Simulation summary

formula, case, theory, remark, result
"amorphous Ta2O5 with 4.7 OH per nm², carrying the product of Mo(cht)(CO)3 → Mo(cht)(CO)2* + CO", "reaction Mo(cht)(CO)2* + H2 → Mo(cht)(CO)2(H2) (which leaves the surface), 1.27 nm² cell, gas at 10 Pa", transition-state theory on rev-vdW-DF2//r2SCAN+rVV10, not checked against measurements; one patch of a glass that a learned potential made; the slab has a lower form, "log₁₀ of the net reaction rate per surface site (s⁻¹) at 150 °C, side reactions ignored -6.0; log₁₀ of the net reaction rate per surface site (s⁻¹) at 250 °C, side reactions ignored -3.6; log₁₀ of the net reaction rate per surface site (s⁻¹) at 350 °C, side reactions ignored -2.3; log₁₀ of the net reaction rate per surface site (s⁻¹) at 450 °C, side reactions ignored -1.5"
clean Mo(110) surface, "reaction [C12H28NSi]* + Mo(CO)6 → [C12H28NSi]Mo(CO)5* + CO at a full inhibitor layer of (dimethylamino)dimethyl(octyl)silane (bound by SiMe2(nOct)(NMe2) → SiC12H28N* + ½ H2; 2.6 per nm²), supercell area 1.54 nm², p_gas = 10 Pa", transition-state theory on optB88-vdW//r2SCAN+rVV10, "not checked against measurements; from a constrained structure, not a true saddle; its electronic state is in doubt; with estimated vibrations", "log₁₀ of the net reaction rate per surface site (s⁻¹) at 150 °C, side reactions ignored -13.6; log₁₀ of the net reaction rate per surface site (s⁻¹) at 250 °C, side reactions ignored -11.7; log₁₀ of the net reaction rate per surface site (s⁻¹) at 350 °C, side reactions ignored -10.3"
clean W(110) surface, "reaction Al(iBu)3 → Al(iBu)2* + iBu* (Al(iBu)3 = triisobutylaluminium) at a full inhibitor layer of (dimethylamino)trimethylsilane (bound by SiMe3(NMe2) → SiC5H14N* + ½ H2; 2.0 per nm²), supercell area 1.48 nm², p_gas = 10 Pa", transition-state theory on r2SCAN+rVV10, "not checked against measurements; from a constrained structure, not a true saddle; the inhibitors move aside, over an unknown barrier; the product can fall back, so it assumes a further step that takes 1 s; with estimated vibrations", "log₁₀ of the net reaction rate per surface site (s⁻¹) at 150 °C, side reactions ignored -22.3; log₁₀ of the net reaction rate per surface site (s⁻¹) at 250 °C, side reactions ignored -21.2; log₁₀ of the net reaction rate per surface site (s⁻¹) at 350 °C, side reactions ignored -20.4"
TiN(100) (clean surface), "reaction [C3H5O]* + Ru(tmm)(CO)3 → [C3H5O]Ru(tmm)(CO)2* + CO (Ru(tmm)(CO)3 = tricarbonyl(trimethylenemethane)ruthenium) at a full inhibitor layer of acetone (bound by acetone → C3H5O* + ½ H2; 3.4 per nm²), less one molecule per cell,, supercell area 1.78 nm², p_gas = 10 Pa", transition-state theory on rev-vdW-DF2//r2SCAN+rVV10, not checked against measurements; with estimated vibrations, "log₁₀ of the net reaction rate per surface site (s⁻¹) at 150 °C, side reactions ignored -11.8; log₁₀ of the net reaction rate per surface site (s⁻¹) at 250 °C, side reactions ignored -10.1; log₁₀ of the net reaction rate per surface site (s⁻¹) at 350 °C, side reactions ignored -8.9"
amorphous SiO2 with 4.1×10¹⁴ OH/cm², "reaction O-[C3H9Si]* + NiCp2 → O-Ni(C5H5)* + [C3H9Si]C5H5 (NiCp2 = bis(cyclopentadienyl)nickel) at a full inhibitor layer of (dimethylamino)trimethylsilane (bound by SiMe3(NMe2) + H* → SiC3H9* + C2H7N; 2.8 per nm²), less one molecule per cell,, supercell area 1.45 nm², p_gas = 10 Pa", transition-state theory on rev-vdW-DF2//r2SCAN+rVV10, not checked against measurements; a higher saddle may lie on the way; an unconfirmed saddle; includes a rearrangement of the surface; one patch of a glass that a learned potential made; the slab has a lower form; with estimated vibrations, "log₁₀ of the net reaction rate per surface site (s⁻¹) at 150 °C, side reactions ignored -34.5; log₁₀ of the net reaction rate per surface site (s⁻¹) at 250 °C, side reactions ignored -28.0; log₁₀ of the net reaction rate per surface site (s⁻¹) at 350 °C, side reactions ignored -23.6"
non-crystalline HfO2 with 6.7 OH groups per square nanometre and Mo(NMe2)3 grafted onto O by amine elimination between Mo(NMe2)4 and a surface O-H group, "reaction Mo(NMe2)3* + H2 → MoH(NMe2)2* + HNMe2, supercell area 1.19 nm², p_gas = 10 Pa", transition-state theory on rev-vdW-DF2//r2SCAN+rVV10, not checked against measurements; one patch of a glass that a learned potential made; the precursor's own reaction is doubtful, "log₁₀ of the net reaction rate per surface site (s⁻¹) at 150 °C, side reactions ignored -5.6; log₁₀ of the net reaction rate per surface site (s⁻¹) at 250 °C, side reactions ignored -4.0; log₁₀ of the net reaction rate per surface site (s⁻¹) at 350 °C, side reactions ignored -2.9; log₁₀ of the net reaction rate per surface site (s⁻¹) at 450 °C, side reactions ignored -2.2"
"native cobalt oxide, modelled as wurtzite CoO(0001) with 5.7 bridging OH/nm²", "reaction C4H12NOSi* + H* → C4H13NOSi at a full inhibitor layer of bis(dimethylamino)dimethylsilane (bound by SiMe2(NMe2)2 + H* → SiC4H12N* + C2H7N; 2.8 per nm²), 1.40 nm² supercell", transition-state theory on r2SCAN+rVV10, this method missed its lab check on layers' densities and losses; the saddle may be that of another motion, "log₁₀ of the net reaction rate per surface site (s⁻¹) at 150 °C, side reactions ignored -11.0; log₁₀ of the net reaction rate per surface site (s⁻¹) at 250 °C, side reactions ignored -5.0; log₁₀ of the net reaction rate per surface site (s⁻¹) at 350 °C, side reactions ignored -1.2; log₁₀ of the net reaction rate per surface site (s⁻¹) at 450 °C, side reactions ignored 1.1"
"Si-H/NH-terminated β-Si3N4(0001) (6.0 and 6.0 nm⁻², respectively)", "reaction Si-H* + HfCp(NMe2)3 → Si-NMe2* + HfH(C5H5)(NMe2)2 (HfCp(NMe2)3 = (cyclopentadienyl)tris(dimethylamido)hafnium), supercell area 1.50 nm², p_gas = 10 Pa", transition-state theory on HSE06-D3(BJ)//r2SCAN+rVV10, r2SCAN+rVV10 missed its lab check on sticking probabilities; with estimated vibrations, "log₁₀ of the net reaction rate per surface site (s⁻¹) at 150 °C, side reactions ignored -15.3; log₁₀ of the net reaction rate per surface site (s⁻¹) at 250 °C, side reactions ignored -13.5; log₁₀ of the net reaction rate per surface site (s⁻¹) at 350 °C, side reactions ignored -12.2; log₁₀ of the net reaction rate per surface site (s⁻¹) at 450 °C, side reactions ignored -11.3"
clean Cu(111) surface, "reaction [C6H3N3]H* + RuO4 → [C6H3N3]ORuO2(OH)* at a full inhibitor layer of benzotriazole (bound by benzotriazole → C6H4N3* + ½ H2; 4.7 per nm²), supercell area 1.48 nm², p_gas = 10 Pa", transition-state theory on rev-vdW-DF2//r2SCAN+rVV10, "not checked against measurements; from a constrained structure, not a true saddle; the adsorbed precursor is ionized, so this holds only at about one per cell; with estimated vibrations", "log₁₀ of the net reaction rate per surface site (s⁻¹) at 250 °C, side reactions ignored -1.4; log₁₀ of the net reaction rate per surface site (s⁻¹) at 350 °C, side reactions ignored -1.2"
4H-SiC(0001) slab with every top-layer silicon atom terminated by one hydrogen atom, "reaction Si-H* + MoF6 → Si-F* + MoHF5, supercell area 0.98 nm², p_gas = 10 Pa", transition-state theory on HSE06-D3(BJ)//r2SCAN+rVV10, r2SCAN+rVV10 missed its lab check on sticking probabilities; an electron probably moves on adsorption; on the hexagonally stacked one of this polytype's two terraces, "log₁₀ of the net reaction rate per surface site (s⁻¹) at 150 °C, side reactions ignored -13.0; log₁₀ of the net reaction rate per surface site (s⁻¹) at 250 °C, side reactions ignored -10.5; log₁₀ of the net reaction rate per surface site (s⁻¹) at 350 °C, side reactions ignored -8.8; log₁₀ of the net reaction rate per surface site (s⁻¹) at 450 °C, side reactions ignored -7.6"
amorphous Al2O3 with 7.2 OH per nm², "reaction O-[C4H12NSi]* + HfCl4 → O-HfCl3* + [C4H12NSi]Cl at a full inhibitor layer of bis(dimethylamino)dimethylsilane (bound by SiMe2(NMe2)2 + H* → SiC4H12N* + C2H7N; 1.8 per nm²), 1.11 nm² cell, gas at 10 Pa", transition-state theory on optB88-vdW//r2SCAN+rVV10, not checked against measurements; an unconfirmed saddle; one patch of a glass that a learned potential made; the separated products may be too high; the slab has a lower form; with estimated vibrations, "log₁₀ of the net reaction rate per surface site (s⁻¹) at 150 °C, side reactions ignored -10.2; log₁₀ of the net reaction rate per surface site (s⁻¹) at 250 °C, side reactions ignored -7.3; log₁₀ of the net reaction rate per surface site (s⁻¹) at 350 °C, side reactions ignored -6.1"
"clean c-TaN(100), distorted", "reaction MoO2(acac)2 → C10H13MoO6* + H* (by C-H scission, on the surface's metal atoms; MoO2(acac)2 = bis(acetylacetonato)dioxomolybdenum), supercell area 1.54 nm², p_gas = 10 Pa", transition-state theory on rev-vdW-DF2//r2SCAN+rVV10, this method missed its lab check on sticking probabilities; a structure isn't fully relaxed; assumes that the H is carried off; crowded by its periodic images; its electronic state is in doubt; other bonds change too; the adsorbed molecule has a nearly broken bond; the ideal slab's distortion is peculiar to this cell, "log₁₀ of the net reaction rate per surface site (s⁻¹) at 150 °C, side reactions ignored 4.2; log₁₀ of the net reaction rate per surface site (s⁻¹) at 250 °C, side reactions ignored 4.1; log₁₀ of the net reaction rate per surface site (s⁻¹) at 350 °C, side reactions ignored 4.1; log₁₀ of the net reaction rate per surface site (s⁻¹) at 450 °C, side reactions ignored 4.0"
Ru(0001) with O adatoms occupying 25% of the hcp hollow sites in a (2×2) array, "reaction Ru(EtCp)2 → C14H17Ru* + H* (by C-H scission, with the H going to the surface's O; Ru(EtCp)2 = bis(ethylcyclopentadienyl)ruthenium) at a full inhibitor layer of aniline (bound by aniline → C6H6N* + ½ H2; 4.0 per nm²), less one molecule per cell,, supercell area 1.76 nm², p_gas = 10 Pa", transition-state theory on rev-vdW-DF2//r2SCAN+rVV10, "not checked against measurements; an unconfirmed saddle; the product can fall back, so it assumes a further step that takes 1 s; with estimated vibrations", "log₁₀ of the net reaction rate per surface site (s⁻¹) at 150 °C, side reactions ignored -16.6; log₁₀ of the net reaction rate per surface site (s⁻¹) at 250 °C, side reactions ignored -16.1; log₁₀ of the net reaction rate per surface site (s⁻¹) at 350 °C, side reactions ignored -15.8"
bare TiSi2(001) in the C54 phase, "reaction [C2H3O2]* + Hf(NMe2)4 → NMe2* + [C2H3O2]Hf(NMe2)3* (Hf(NMe2)4 = tetrakis(dimethylamido)hafnium) at a full inhibitor layer of acetic acid (bound by AcOH → C2H3O2* + H*; 3.2 per nm²), less one molecule per cell,, supercell area 1.57 nm², p_gas = 10 Pa", transition-state theory on rev-vdW-DF2//r2SCAN+rVV10, "not checked against measurements; an unconfirmed saddle; the product can fall back, so it assumes a further step that takes 1 s; the slab has a lower form; with estimated vibrations", "log₁₀ of the net reaction rate per surface site (s⁻¹) at 150 °C, side reactions ignored -10.7"
Si(100)-2×1 fully covered by H–Si–Si–NH2 dimers with the same orientation along the row, "reaction [C4H9S]* + MoO2Cl2 → Cl* + [C4H9S]MoO2Cl at a full inhibitor layer of butanethiol (bound by BuSH + NH2* → C4H9S* + NH3; 3.4 per nm²), supercell area 1.18 nm², p_gas = 10 Pa", transition-state theory on optB88-vdW//r2SCAN+rVV10, not checked against measurements; an unconfirmed saddle; with estimated vibrations, "log₁₀ of the net reaction rate per surface site (s⁻¹) at 250 °C, side reactions ignored -9.5; log₁₀ of the net reaction rate per surface site (s⁻¹) at 400 °C, side reactions ignored -7.9; log₁₀ of the net reaction rate per surface site (s⁻¹) at 550 °C, side reactions ignored -6.8"
(0001)-oriented wurtzite ZnO with a hydroxyl-terminated surface carrying 5.6 bridged OH groups/nm², "reaction MoO2Cl2 → MoO2Cl* + Cl* at a full inhibitor layer of (dimethylamino)trimethylsilane (bound by SiMe3(NMe2) + H* → SiC3H9* + C2H7N; 2.8 per nm²), supercell area 1.44 nm², p_gas = 10 Pa", transition-state theory on rev-vdW-DF2//r2SCAN+rVV10, "not checked against measurements; a product has no bond to the surface, and might desorb; a surface atom is drawn up, over an unknown barrier; from a constrained structure, not a true saddle; the polar slab has an unscreened field; the product can fall back, so it assumes a further step that takes 1 s; the top may be a constrained point on the way into the layer; with estimated vibrations", "log₁₀ of the net reaction rate per surface site (s⁻¹) at 250 °C, side reactions ignored -9.8; log₁₀ of the net reaction rate per surface site (s⁻¹) at 400 °C, side reactions ignored -10.7; log₁₀ of the net reaction rate per surface site (s⁻¹) at 550 °C, side reactions ignored -11.2"